r2SCAN predicts that Hf2CoP (space group P2_1/m) has a mass density of 11.60 g/cc, an energy above the convex hull of competing phases of 14 meV/atom, a cohesive energy of 6.17 eV atom⁻¹ and a DOS(EF) of 0.59 per eV per atom. r2SCAN+rVV10 gives CaCd2Te3 (space group Cc) a mass density of 4.78 g/cc, an energy above the convex hull of competing phases of 133 meV/atom and a cohesive energy of 2.90 eV atom⁻¹. r2SCAN gives Y2In (space group P6_3/mmc) a mass density of 5.70 g/cc, an energy above the convex hull of competing phases of -1 meV/atom, a cohesive energy of 4.05 eV atom⁻¹ and a DOS(EF) of 0.82 per eV per atom. r2SCAN predicts that FeNiP (space group P-62m) has a mass density of 7.16 g/cc, an energy above the convex hull of competing phases of 12 meV/atom, a cohesive energy of 4.66 eV atom⁻¹ and a DOS(EF) of 0.42 per eV per atom. r2SCAN predicts that Rb2K3CuAs2 (space group P6_3/mmc) has a mass density of 2.95 g/cc, an energy above the convex hull of competing phases of 26 meV/atom and a cohesive energy of 2.14 eV atom⁻¹. r2SCAN+D4 gives Tb2SBr2 (space group R-3m) a mass density of 6.39 g/cc, an energy above the convex hull of competing phases of -45 meV/atom and a DOS(EF) of 0.30 per eV per atom. r2SCAN predicts that NaTl-type LiZn (space group Fd-3m) has a mass density of 4.24 g/cc, an energy above the convex hull of competing phases of -21 meV/atom, a cohesive energy of 1.73 eV atom⁻¹ and a DOS(EF) of 0.29 per eV per atom. r2SCAN predicts that Mg3Pd (space group P6_3/mmc) has a mass density of 3.84 g/cc, an energy above the convex hull of competing phases of 26 meV/atom, a cohesive energy of 2.70 eV atom⁻¹ and a DOS(EF) of 0.46 per eV per atom. r2SCAN gives YZrGa (space group I4/mmm) a mass density of 5.82 g/cc, an energy above the convex hull of competing phases of 17 meV/atom, a cohesive energy of 4.74 eV atom⁻¹ and a DOS(EF) of 0.81 per eV per atom. r2SCAN gives MoCr4 (space group I4/m) a mass density of 7.49 g/cc, an energy above the convex hull of competing phases of 97 meV/atom, a cohesive energy of 3.82 eV atom⁻¹ and a DOS(EF) of 0.22 per eV per atom. r2SCAN predicts that Fe3Ni4Ga (space group I4/mmm) has a mass density of 8.57 g/cc, an energy above the convex hull of competing phases of 38 meV/atom, a cohesive energy of 4.58 eV atom⁻¹ and a DOS(EF) of 0.49 per eV per atom. r2SCAN gives Zn3InGaO6 (space group R3m) a mass density of 6.13 g/cc, an energy above the convex hull of competing phases of 14 meV/atom and a cohesive energy of 4.22 eV atom⁻¹. r2SCAN gives monoclinic La2SiO5 a mass density of 5.46 g/cc, an energy above the convex hull of competing phases of -35 meV/atom and a cohesive energy of 6.95 eV atom⁻¹. optB86b-vdW predicts that CaSn3Te4 (space group Pm-3m) has a mass density of 5.88 g/cc. r2SCAN predicts that IrGe (space group Pnma) has a mass density of 14.07 g/cc, an energy above the convex hull of competing phases of -15 meV/atom, a cohesive energy of 5.84 eV atom⁻¹ and a DOS(EF) of 0.52 per eV per atom. r2SCAN gives MgTa2Ru3 (space group P4/mmm) a mass density of 12.23 g/cc, an energy above the convex hull of competing phases of -24 meV/atom, a cohesive energy of 6.56 eV atom⁻¹ and a DOS(EF) of 0.17 per eV per atom.